DFT results

SrTiO$_{3}$ (perovskite, 4 f.u.) with Zn-for-Ti substitution (×1) and O vacancy (×1), lowest arrangement found, stress-free, space group Cm, pseudocubic axes a ≤ b ≤ c; PBEsol on r2SCAN+rVV10 geometries (remark: not checked against measurements; its symmetry isn't settled); average strontium Born charge along a 2.44 e; mean Born effective charge Z*$_{bb}$ of Sr 2.48 e; average Born effective charge of Sr along the c axis 2.62 e; average titanium Born charge along a 6.31 e; mean Born effective charge Z*$_{bb}$ of Ti 6.11 e; average Born effective charge of Ti along the c axis 5.65 e
gas-phase dissociative ionization e⁻ + Ni(CO)2(NMe3) → Ni(CO)2 + NMe3⁺ + 2 e⁻; r2SCAN-D4//ωB97X-D3(BJ) (remark: not checked against measurements); thermochemical threshold at 0 K 8.70 eV